Simulation summary

1. LaCrO4 (lanthanum chromate(V)) (I4_1/a), ferromagnetic configuration: PBEsol net magnetization 0.17 Bohr magnetons per atom
2. AgMnS2 (R3m): PBEsol net magnetization 0.52 Bohr magnetons per atom
3. Fe5Pt4Ni4 (I4/m), P = 2 GPa: PBEsol net magnetization 1.35 Bohr magnetons per atom
4. AlVO3 (C2/m), spin spiral with a rotation angle of 120°: LDA net magnetization 0.00 Bohr magnetons per atom
5. C10H8Cl2CuI2N2 (P-1), uniaxially strained by +1% along [100]: PBEsol+SOC net magnetization 0.04 Bohr magnetons per atom
6. β-USi2 (P6/mmm), +1% biaxial strain in the (10-10) plane: HSE06 net magnetization 0.66 Bohr magnetons per atom
7. Ba3ZrTiRuO9 (Amm2): HISS net magnetization 0.13 Bohr magnetons per atom
8. Hf3TiFe8 (R3m), +1.5% biaxial strain in the (10-10) plane, other dimensions held: r²SCAN (remark: doubtful) net magnetization 1.23 Bohr magnetons per atom